Simulation summary

Crystal, Case, Method, Remark, Result
bare monoclinic HfO2(-111), "reaction Hf* + SnCl4(g) → [1 Sn in Hf's place]* + HfCl4(g) at a top Hf atom (originally bonded to 6 O), 1.31 nm² cell", HSE06-D3(BJ)//r2SCAN+rVV10, not checked against measurements, energy of reaction for the conversion 1.96 eV
the reaction IrF* → Ir* + F* on Ir(211) precovered with 11.0 O per nm², 1.09 nm² cell, optB88-vdW//rev-vdW-DF2, "the same calculation in rev-vdW-DF2 missed its lab check on clean surfaces' barriers; the layer rearranges into a higher form than its reference, and a lower one may exist; the barrier may be too high, as the path starts above the reactants' lowest state; the search may have missed a lower arrangement of the layer", energy barrier for the surface reaction from the adsorbed initial state 0.42 eV